Simulation summary

triclinic LaMnC (P-1) by DFT (r2SCAN) -> resistivity–mean free path product along the worst axis 162 ×10⁻¹⁶ Ω m²
trigonal Ba3ZnFe2O9 (P-3m1) by r²SCAN+U -> resistivity–mean free path product along the worst axis 36.0 ×10⁻¹⁶ Ω m², spin polarisation of the current 58 %
tetragonal VRhPt6 (P4/mmm) by DFT (r2SCAN) -> resistivity–mean free path product along the worst axis 12.5 ×10⁻¹⁶ Ω m²
triclinic Au5Ga2Bi2 (P-1) by DFT (r2SCAN) -> resistivity–mean free path product along the worst axis 26.9 ×10⁻¹⁶ Ω m²
monoclinic Ba4Rh2Ag5 (P2/m) by DFT (r2SCAN) -> resistivity–mean free path product along the worst axis 42.7 ×10⁻¹⁶ Ω m²
tetragonal Sn3AsTe2 (I4/mmm) by r²SCAN+rVV10 -> resistivity–mean free path product along the worst axis 39.6 ×10⁻¹⁶ Ω m²
Mg3TiPd12 (P4/mmm) by DFT (r2SCAN) -> resistivity–mean free path product along the worst axis 17.5 ×10⁻¹⁶ Ω m²
CaCu8P4 (I4/m) by DFT (r2SCAN) -> resistivity–mean free path product along the worst axis 30.7 ×10⁻¹⁶ Ω m²
monoclinic Y6InP2Se3 (C2/m) by DFT (r2SCAN) -> resistivity–mean free path product along the worst axis 37.3 ×10⁻¹⁶ Ω m²
hexagonal Ti6CoIn2 (P-62m) by DFT (r2SCAN) -> resistivity–mean free path product along the worst axis 35.0 ×10⁻¹⁶ Ω m²
hexagonal WMoCo2P4 (P-6m2) by DFT (r2SCAN) -> resistivity–mean free path product along the worst axis 13.1 ×10⁻¹⁶ Ω m²
tetragonal SrZn4Ga3 (P4/mmm) by DFT (r2SCAN) -> resistivity–mean free path product along the worst axis 19.2 ×10⁻¹⁶ Ω m²
tetragonal Ca2AgAu4Ge3 (P-4m2) by DFT (r2SCAN) -> resistivity–mean free path product along the worst axis 21.5 ×10⁻¹⁶ Ω m²
YAm2O6 (Immm) by DFT (r2SCAN) -> resistivity–mean free path product along the worst axis 37.4 ×10⁻¹⁶ Ω m², spin polarisation of the current 100 %
MnZr2TiS6 (R3) by DFT (r2SCAN) -> resistivity–mean free path product along the worst axis 168 ×10⁻¹⁶ Ω m², spin polarisation of the current -99 %
tetragonal V4Cr3Rh (P4/mmm) by DFT (r2SCAN) -> resistivity–mean free path product along the worst axis 16.7 ×10⁻¹⁶ Ω m², spin polarisation of the current -35 %